Computed values

| Formula | Symmetry | System | Method | Remark | Result |
|---|---|---|---|---|---|
| Ba2ScNbO6 | Amm2 | biaxially strained by -4.5% in the (010) plane | DFT-PBEsol | doubtful | average ε∞ 5.316; orientationally averaged refractive index in the long-wavelength limit 2.305 |
| Al5PAs3Sb | C222 | C2 ordering, 40% unlike pairs | MACE-MPA-0 (machine-learned potential) | doubtful: a label or description may not fit the structure that was computed | energy relative to the Imm2 ordering with 20% unlike pairs 5.098 meV atom⁻¹ |
| HfTi2S6 | C2/m | using the HfZr2S6 cell parameters | vdW-DF-cx | doubtful | effective mass of electrons 1.09 m₀ |
| Cd4Mg6TeS3Se6 | Pm | - | MACE-MPA-0 (machine-learned potential) | - | ΔEf -0.99 eV per atom |
| LiCaBN2 | I-4m2 | - | hybrid DFT (HSE06) | - | calculated band gap Eg 3.52 eV |
| K2TeBr4I2 | C2/m | biaxially strained by -3% in the (010) plane | hybrid DFT (HSE06) | - | lattice constant a 13.26 Å; lattice parameter b 8.008 Å; lattice parameter c 7.791 Å; ρ 3.771 g/cm3; nearest-neighbor distance averaged over all atoms 2.911 Å; minimum distance from Te to its nearest neighbors 2.706 Å |
| Fe3Mn2 | I4/mmm | - | MEAM (force field) | - | second-order elastic constant C44 99.56 GPa; Hill-averaged Poisson ratio 0.306; isotropic aggregate VP 5.681 km s⁻¹; polycrystalline shear wave velocity 3.005 km s⁻¹; Debye temperature (elastic) 437.6 K |
| CoNiV4Se8 | P-1 | pressure: 15 GPa | DFT-PBEsol | - | DOS within ~0.4 eV of EF 0.625 states/eV per atom |
| Cs4Ag2AsSb | Amm2 | - | PET-OMat-S (machine-learned potential) | without LO-TO splitting | ω_max(Γ) 194 cm^-1 |
| SnCd5Se5Te | P2/m | pressure: 3 GPa | DFT (r2SCAN) | - | calculated band gap Eg 0.00 eV |
| Nb2Ta5 | R-3m | - | optPBE-vdW | - | DOS within ~0.2 eV of EF 1.400 states/eV per atom |
| SrIrPd | Imma | - | DFT-PBEsol | - | bulk modulus B 129 GPa |
| Hg4LaZn | Pmma | - | DFT (r2SCAN) | - | DOS within ~0.4 eV of EF 0.379 states/eV per atom |
| Sn6SSeTe4 | Cm | - | PET-MAD-S 1.6 (machine-learned potential) | - | V/N 31.0 Å^3/atom |
| NbCo6Ti5 | Cmmm | - | r2SCAN+rVV10 | - | magnetic moment per atom 0.54 Bohr magnetons per atom |
| NaPuCO5 | P6_3/mmc | - | MACE-MPA-0 (machine-learned potential) | - | ΔEf -2.33 eV per atom |